Simulation summary

r2SCANh predicts that GeLu7Nb7O32W in No. 1 has a ΔEf of -3.23 eV atom⁻¹.